First-principles data

the gas-phase proton-transfer reaction WBr2F3 + HF → WBrF4 + HBr was studied in CCSD(T)//ωB97X-D3(BJ) (remark: the same calculation in ωB97M-V missed its lab check on transition metals' reaction enthalpies; strong spin-orbit coupling is left out), where its ΔHr(T = 298 K) equals -0.2 kJ mol⁻¹.
Within PBEsol on r2SCAN+rVV10 geometries, a free-standing (101) slab of polar orthorhombic (Pca21) ZrO2 with 6 cation layers (c-axis polarization, per 37 Å² cell: 1 extra OH⁻ on the positive side, 1 extra H⁺ on the negative side) (remark: not checked against measurements; the bare film is only metastable) is found to have an E_ads per charge pair put on the faces of the bare film by taking up H2O (negative if favourable) of -2.565 eV.
Within TASK on r2SCAN geometries, ZnO:Hf (P63mc, [Hf] = 2.6×10²¹ cm⁻³, 6.25% of Zn sites) (regular array of uncharged dopant atoms, r2SCAN-optimized cell of the undoped host, site point group 3m, spin-orbit effects omitted) (remark: not checked against measurements; another form is close in energy, and other methods may prefer it) is found to have a number of conduction electrons per impurity atom of 2.
Within r2SCAN + T-matrix and Boltzmann transport, interstitial Mg in AlSb (F-43m) (charge +2, no free-carrier scattering, 1e20 defects/cm³) (remark: this method missed its lab check on dopants that give free carriers; the defect's scattering is probably a little low) is found to have a κph at 300 K for a 20 nm phonon-boundary scattering length of 4.64 W/mK, a κph at 300 K for a 100 nm phonon-boundary scattering length of 10.8 W/mK and a κph at 300 K for a 1000 nm phonon-boundary scattering length of 23.1 W/mK.
gaseous InMe(OH) (name: hydroxo(methyl)indium) was studied in binary-encounter-Bethe (BEB) theory on G0W0 levels//ωB97X-D3(BJ) (remark: not checked against measurements), where its total electron impact ionisation cross-section at 8 eV equals 0.0390 Å², its total electron impact ionisation cross-section at 10 eV equals 0.306 Å², its total electron impact ionisation cross-section at 12 eV equals 0.818 Å², its total electron impact ionisation cross-section at 15 eV equals 1.91 Å², its total electron impact ionisation cross-section at 20 eV equals 3.99 Å² and its total electron impact ionisation cross-section at 30 eV equals 6.83 Å².
Within HISS, a V_N–2H complex near the Al2O3/Al0.25Ga0.75N(0001) interface (1.5 Å into the Al0.25Ga0.75N from its (0001) gallium-face interface with Al2O3 (interface 1)) (remark: one site in one model; a metastable level in HSE06; its depth differs with its charge; the same calculation in HSE06 missed its lab check) is found to have an Et − Ev (+3/+2), Al0.25Ga0.75N of 3.16 eV and an Et − Ev (+2/+1), Al0.25Ga0.75N of 2.07 eV.
An O atom (bonded to 3 In and 1 Ga; 2.59 Å from the defect) at interstitial H (charge -1; as H on metal; nearest metals Ga at 1.9 Å, Ga at 2.0 Å, In at 2.0 Å, Zn at 2.6 Å and In at 3.3 Å) in amorphous In-Ga-Zn-O (In:Ga:Zn = 2:3:1) was studied in HSE06 on r2SCAN geometries (remark: such values missed their lab check; a learned potential made the glass; usually not the lowest form at this charge), where its ¹⁷O quadrupolar coupling constant C_Q equals 2.59 MHz.
CH3I* → CH3* + I* on θ-CuAl2(101) (Al/Cu-terminated) was studied in r2SCAN+rVV10//rev-vdW-DF2 (remark: not checked against measurements), where its reaction energy with each species adsorbed separately equals -2.06 eV.
A Ge–vacancy defect pair (Ge_Al–Va_N) in AlN (charge +1, spin 1/2, about Cs symmetry, nucleus: N with 3 Al at 1.89 to 1.91 Å and 1 Ge at 1.93 Å, 1.93 Å from the atom with the most spin) was studied in hybrid DFT (HSE06), where its ¹⁴N isotropic hyperfine coupling constant equals 18.9 MHz, its nitrogen-14 anisotropic hyperfine parameter (A∥ − a)/2 equals 2.98 MHz, its e²Qq/h (¹⁴N) equals 1.65 MHz, its η_EFG equals 0.03, its Voronoi spin population of the atom equals 0.059 electrons and its PAW-sphere s spin population of the atom equals 0.007 electrons.
An ordered alloy with Cr on 1 of 16 Ru sites in Ru (P63/mmc) (neutral Ru15Cr cell of symmetry P-6m2) was studied in RPBE, where its lattice constant a_avg expressed for the parent unit cell equals 2.727 Å and its average lattice parameter c referred to the host unit cell equals 4.301 Å.
Within HISS, an O vacancy with added 2 F near the interface of amorphous Al2O3 on monolayer WSe2 (1.7 Å into the amorphous Al2O3 from interface 1) (remark: one site in one model; not checked against measurements) is found to have a reaction energy for passivation exchanging atoms with gas-phase F2, Fermi level at mid-gap of monolayer WSe2, exothermic negative of -10.07 eV and a passivation reaction energy (negative if exothermic) from 2 HF, releasing H2 (Fermi level at mid-gap of monolayer WSe2) of -3.99 eV.
An ordered monolayer of the alcohol C18H38O (R-OH → RO* + ½ H2, R = octadecyl) on clean Ir(111) single-crystal surface (4.49 molecules/nm², 2 per cell) was studied in r2SCAN+rVV10 on rev-vdW-DF2 geometries (remark: not checked against measurements; a thicker slab probably binds a little more strongly), where its ΔE_rxn per molecule (vs uncoated surface + gas, negative if favourable) equals -1.59 eV.
Within HSE06 on r2SCAN geometries, an O atom (bonded to 3 In and 1 Ga; 2.43 Å from the defect) at an O vacancy (charge 0; the missing O was bonded to 2 In and 2 Ga; nearest metals Ga at 1.5 Å, Ga at 1.7 Å, In at 2.5 Å, In at 2.7 Å and In at 3.6 Å) in a-InGaO (In:Ga = 3:1) (remark: such values missed their lab check; a learned potential made the glass) is found to have a ¹⁷O quadrupolar coupling constant C_Q of -3.02 MHz.
An N atom (bonded to 2 C and Ta; one of 3 alike) of intact adsorbed Ta(NMe2)5 on clean (-111)-oriented monoclinic HfO2 surface (adsorbate coverage of 0.76 per nm²) was studied in HSE06 ΔSCF on r2SCAN+rVV10 geometries (remark: its lab check passed, but had no case like this; partly dissociated, with a bond stretched by over 18%), where its EB(N 1s) (adsorbate-free surface E_vac = 0, calibrated to one experimental line) equals 403.31 eV.
Within transition-state theory with Eckart tunneling on ωB97M-V//ωB97X-D3(BJ), the homogeneous gas reaction GeCl2 + SiCl3 → GeCl + SiCl4 (abstraction route) (remark: overstated, as the saddle lies below the reactants) is found to have a log₁₀ of the second-order rate constant (cm³ molecule⁻¹ s⁻¹) in the infinite-pressure limit at 100 °C of -11.5, a log₁₀ of the second-order rate constant (cm³ molecule⁻¹ s⁻¹) in the infinite-pressure limit at 200 °C of -12.2, a log₁₀ of the second-order rate constant (cm³ molecule⁻¹ s⁻¹) in the infinite-pressure limit at 300 °C of -12.7 and a log₁₀ of the second-order rate constant (cm³ molecule⁻¹ s⁻¹) in the infinite-pressure limit at 400 °C of -13.0.
Within DFT (r2SCAN), Rh incorporated on the Ti sublattice (Rh_Ti) in antiferrodistortive SrTiO3 (total magnetic moment 1 μB for q = 0 and 0 μB for q = -1) (remark: depends on the cell's size; may include a distortion of the host itself; such energies were too low in their lab check) is found to have a vertical photoluminescence energy for electron capture at charge 0 of 0.80 eV, a vertical photoionisation energy for electron release from charge state -1 of 2.18 eV, a vertical transition energy for radiative hole capture, initial charge state -1 of 0.13 eV and a vertical photoionization energy for hole emission from charge state 0 of 1.51 eV.
Within DFT (r2SCAN), a Ga atom (bonded to 4 O; 3.97 Å from the defect) at interstitial H (charge -1; as H on metal; nearest metals Ga at 1.7 Å, In at 2.1 Å, Zn at 3.5 Å, Ga at 3.6 Å and Ga at 3.8 Å) in amorphous In-Ga-Zn-O (In:Ga:Zn = 1:2:1) (remark: such values missed their lab check; a learned potential made the glass; usually not the lowest form at this charge; includes a lasting rearrangement of the glass) is found to have a ⁷¹Ga C_Q of -11.3 MHz and a quadrupolar asymmetry of 0.53.
An O atom (bonded to 2 In, 1 Ga and 1 Zn at 1.97 to 2.19 Å) in amorphous In-Ga-Zn oxide (In:Ga:Zn = 3:2:1) (defect-free, quenched sample 6) was studied in DFT (r2SCAN) (remark: such values missed their lab check; a learned potential made the glass), where its ¹⁷O quadrupolar coupling constant C_Q equals 1.79 MHz and its quadrupolar asymmetry equals 0.57.
Within r2SCAN on r2SCAN+rVV10 geometries, a surface Al atom (bonded to 6 O, and to Al of the adsorbate; 3.1 Å below the adsorbate-free surface's top heavy atom) beside the adsorbed product of the step O-H* + (O)2AlEt* → (O)3Al* + C2H6 (earlier: AlEt3 monomer binds at O-H and loses Et as C2H6, then the grafted group loses Et as C2H6 to another O-H) on hydroxyl-covered (0001) face of alpha-Al2O3 bearing 15.3 bridged OH groups per square nanometre (adsorbate coverage of 0.73 per nm²) (remark: the product may have lower forms) is found to have a ground-state q_Bader(Al) of 2.51 e and a Bader atomic charge q(Al) in the core-hole final state, hole charge counted of 2.96 e.
Within HSE06 on r2SCAN geometries, an O atom (bonded to 1 In and 2 Zn at 1.98 to 2.07 Å) in a-InZnO (In:Zn = 1:2) (quenched, defect-free, sample ID 4) (remark: such values missed their lab check; a learned potential made the glass) is found to have a ¹⁷O quadrupolar coupling constant C_Q of 3.71 MHz.
H loss from adsorbed SiH3Cl to give SiH2Cl* and H* on the Ni/Si termination of NiSi(111) after preadsorption of 8.6 CO/nm² (cell cross-section 1.16 nm^2) was studied in optB88-vdW//rev-vdW-DF2 (remark: the same calculation in rev-vdW-DF2 missed its lab check on clean surfaces' barriers; the surface itself rearranges; the layer rearranges into a higher form than its reference, and a lower one may exist), where its reverse activation energy relative to the separately adsorbed products equals 1.37 eV.
Within r2SCAN ΔSCF on r2SCAN+rVV10 geometries, a Hf atom (in C8H20HfN2; bonded to 2 N, and to 2 O of the surface) of the adsorbed product of the step O-Hf(NEt2)3* + H → O-Hf(NEt2)2* + HNEt2 (earlier: Hf(NEt2)4 binds at O-H and loses NEt2 as HNEt2) on α-cristobalite SiO2(101) surface with 4.9 single silanol groups per nm² (adsorbate coverage of 0.61 per nm²) (remark: its lab check passed, but had no case like this; its calibration, in a metal, may not carry over; the product may have lower forms; about the mean of a spin-split line; less sure for a transition metal in a compound) is found to have an EB(Hf 4f7/2) (adsorbate-free surface E_vac = 0, calibrated to one experimental line) of 20.46 eV.
One impact of a neutral 25 eV H atom on rearranged form of amorphous Si3N4 with F and NH (incident along the normal, aimed at a point 0.1 Å from the highest Si atom, on a line that passes 0.69 Å from F 0.6 Å above the top and 0.10 Å from Si 0.8 Å below the top, slab at 0 K, at the moment of the greatest force on the projectile) was studied in RPBE on r2SCAN geometries (remark: not checked against measurements; one trajectory, not a mean; a learned potential made the glass), where its potential energy change ΔE_pot from the resting slab and far-off projectile equals 19.61 eV.
Within RPBE, a single nickel adatom on the (111) surface of TiN with a full monolayer of oxygen where the next nitrogen layer would be (remark: the same calculation in r2SCAN+rVV10 missed its lab check on metal adatoms; an idealized termination) is found to have an Ead, free-atom reference (negative for exothermic adsorption) of -1.913 eV.
Within r2SCAN+rVV10, one Kr atom in amorphous MgAl2O4 (at one cell's lowest site, centred 2.12 Å from the nearest atom of the undisturbed glass, closest contact Kr to O 2.61 Å, at rest) (remark: a learned potential made the glass; bonds of the glass change) is found to have a q_Bader(Kr) of -0.02 e, a maximum displacement magnitude among the glass matrix atoms of 0.77 Å and a glass-network distortion energy ΔE_dist of 0.92 eV.
substitutional Ag_Cu at the coincidence boundary between θ-CuAl2 (001) with Al termination and TiN (001) (most stable site, solute coverage 1 atom per 0.72 nm², 1:4 coincidence cell, 0° rotation, TiN strained 0.3% and 0.3%) was studied in DFT (r2SCAN) (remark: an idealized interface, with no sites tried inside the TiN), where its closest Ag-Al separation at the solute atom equals 2.52 Å, its closest Ag-Cu separation at the solute atom equals 2.58 Å, its closest Ag-Ti separation at the solute atom equals 3.28 Å and its Voronoi volume VV of solute Ag equals 14.3 Å³.
Pt incorporated on the Hf sublattice (Pt_Hf) in ordered Hf0.5Zr0.5O2 (Cmmm, no. 65) was studied in hybrid DFT (HSE06), where its nearest-neighbour Pt–O distance, charge state -1 equals 2.05 Å, its off-center displacement of Pt (charge state -1) equals 0.00 Å, its nearest-neighbour Pt–O distance, charge state -2 equals 2.06 Å, its off-center displacement of Pt (charge state -2) equals 0.00 Å, its nearest-neighbour Pt–O distance, charge state -4 equals 1.95 Å and its off-center displacement of Pt (charge state -4) equals 1.30 Å.
a 5-atom Mg cluster on Rh(111) (unreacted with the surface) was studied in DFT-PBEsol (remark: the same calculation in r2SCAN+rVV10 missed its lab check), where its ΔE(upright or heaped − flat-lying) equals 1.30 eV.
Within RPBE//rev-vdW-DF2, the reaction Ta((CH3)3CN)(N(CH3)2)* → Ta(N(CH3)2)* + (CH3)3CN* on Al-terminated Al3Ta(110) precovered with 17.2 Al per nm² (cell cross-section 1.4 nm^2) (remark: the surface itself rearranges; an adsorbed state may be short-lived; the barrier may be too high, as the path starts above the reactants' lowest state; the saddle has no imaginary mode on a rigid slab; a lower path, on which other bonds change too, may exist) is found to have a reverse activation energy relative to the separately adsorbed products of 1.14 eV.
Within ωB97M-V/SMD//B3LYP-D4, transition state 2 of the Si(OH)3-OSi(OSiH3)3 + HF2⁻ reaction in aqueous solution (Si–O scission, cluster model of SiO2) (3 further explicit waters, etchant at 1 mol/L, associative path; at this point: H transfer) is found to have a Si(central)–O(leaving) Wiberg index of 0.38, a net atomic charge of the silicon centre from intrinsic atomic orbitals of 1.91 e and an IAO partial charge of the leaving oxygen atom of -0.91 e.
Zr(NEtMe)4 adsorbed on hydroxylated bixbyite Y2O3(111), with 3.1 bridging OH per nm² (associative (non-dissociative) adsorption at 0.52 nm⁻²) was studied in r2SCAN+rVV10, where its slab deformation energy equals 0.61 eV, its adsorbate deformation energy equals 1.35 eV, its adsorbate-surface interaction energy E_int at the adsorbed geometry equals -4.23 eV and its ΔEc,nl on adsorption (nonlocal dispersion term) equals -1.08 eV.
An Y–Y defect pair (Y_Ge–Y_Ge) in α-quartz GeO2 (P3121, no. 152) (charge 0, atom: Y with 6 O at 2.10 to 2.85 Å, part of the defect) was studied in HSE06 ΔSCF on r2SCAN geometries (remark: such values missed their lab check, which had only other elements), where its Y 3d core-level binding energy shift relative to substitutional Y on the Ge site in charge state -1 equals 1.24 eV.